With RPBE//rev-vdW-DF2, we obtain for the reaction cyclo[CCH(O)CHCHCHCH]* → cyclo[CCH(O)CCHCHCH]* + H* on Mo(111) (remark: not checked against measurements) a ΔE of reaction with adsorbates at infinite separation of -0.20 eV.
With optB88-vdW//rev-vdW-DF2, we obtain for the surface reaction RuOF₄(ads) + H(ads) → RuOF₃(ads) + HF(ads) on Ru(0001) (remark: this method puts whole depositions too far uphill) a ΔE of reaction with adsorbates at infinite separation of 0.35 eV.